With PBE+D3(BJ), we obtain for a sheet of γ-InSe (space group R3m) (3 layers) a cleavage energy Ecl of 0.31 J m⁻². With DFT (LDA), we obtain for the (010) surface of orthorhombic NbTa₂CN₂ (space group Amm2) (18.3 Å film) a DOS near EF (about ±0.2 eV) of 0.372 states/eV per atom. Calculations on the (100) surface of tetragonal BiMgK (space group P4/nmm) (12.2 Å film) with HSE06@PBE yield an E_vac − E_CBM of 2.93 eV. Calculations on monoclinic ordered Cd₀.₅Zn₀.₅O (space group Cm) with DFT-r2SCAN yield a shortest interatomic distance d_min of 1.948 Å. Calculations on neutral Ga on the In site in rhombohedral GaInO₃ (space group R-3) (40-atom cell) with DFT-PBEsol yield an average nearest-neighbor outward relaxation at the defect site of -0.110 Å and a maximum host-atom displacement Δr_max of 0.155 Å. With DFT-PBE, we obtain for a (001)-cut slab of AuSr₂C (about 10 Å thick, with Al for the outermost Au) a work function of 2.30 eV. With DFT-HSE06, we obtain for a neutral O vacancy (3-fold site) in a sheet of HAlO₂ (32-atom cell) (remark: doubtful) an ionization potential of 7.16 eV. Calculations on monoclinic GeSi₂N₄ (space group Pm) with GFN1-xTB (tight binding) yield a hole conductivity effective mass (directional harmonic mean) of 1.958 m₀. With DFT-PBE, we obtain for the (110) surface of MoSi2-type ZnTi₂ (4.3 Å film) a mean NN distance of 2.663 Å, an extent of the slab's atomic coordinates along the surface normal of 2.424 Å and a shortest interatomic distance d_min of 2.625 Å. Calculations on a nanosheet of tetragonal silicon disulfide (space group P4₂/nmc) (2 layers) with rSCAN yield an E_vac − E_CBM of 3.94 eV. Calculations on the (010) surface of monoclinic ordered In₀.₆Al₀.₄P₀.₄As₀.₆ (space group Cm) (8.3 Å film) with DFT-r2SCAN yield a calculated minimum direct energy gap of 1.825 eV. Calculations on monoclinic PbSnSi₄C₂Ge₄ (space group Cm) with PET-OMat-S (machine-learned potential) yield a Debye temperature derived from elastic moduli of 332.8 K. With DFT-PBE, we obtain for orthorhombic CuK₂As (space group Cmcm) a calculated band-gap energy of 1.01 eV. Calculations on Al5In3P4As4 (space group P1) with DFT-HSE06 (remark: doubtful: it includes the strain energy of another functional's geometry) yield a mixing enthalpy with respect to Cm In₂PAs and Cm Al₂PAs of 15.15 meV/atom. With GFN1-xTB (tight binding), we obtain for monoclinic Ti₃NbO₈ (space group P2/m) a DOS near EF (about ±0.4 eV) of 0.330 states/eV per atom. Calculations on As replacing Sb in monoclinic diantimony pentoxide (space group C2/c) (1 in 8) with DFT-PBE yield a ΔE_sub of 1.24 eV. Calculations on the (100) surface of WGe2 (space group I4/mmm) (8.3 Å film) with DFT-r2SCAN yield a DOS near EF (about ±0.2 eV) of 0.487 states/eV per atom. With PBE+D3(BJ), we obtain for a nanosheet of 1T-hafnium disulphide (3 layers) an E_vac − E_CBM of 5.22 eV. With PET-OMAD-S (machine-learned potential), we obtain for P replacing Si (next to 4 Si) in trigonal ordered Si₀.₅Sn₀.₅ (space group P3m1) (1 in 12) a ΔE_sub of 0.25 eV. With DFT-PBEsol, we obtain for a nanosheet of ordered GaSe₀.₅Te₀.₅ (remark: doubtful) an E_vac − E_CBM of 4.17 eV. Calculations on the (010) surface of MgCdZn2Te4 (space group Cm) (9.0 Å film) with DFT-PBE yield an E_vac − E_CBM of 3.63 eV. With DFT-HSE06, we obtain for the (010) surface of ScAlN2 (space group Pmmn) (4.4 Å film) an ionization potential of 4.49 eV. With HSE06@PBE, we obtain for a neutral O vacancy (next to 1 Hf and 2 Sn) in HfSnO4 (space group Cmmm) (24-atom cell) a calculated maximum gap around the Fermi energy of 1.639 eV and a calculated electronic gap between occupied and empty levels of 1.639 eV. With optB88-vdW, we obtain for trigonal VTiZrN₃ (space group P3m1) a DOS near EF (about ±0.4 eV) of 0.563 states/eV per atom.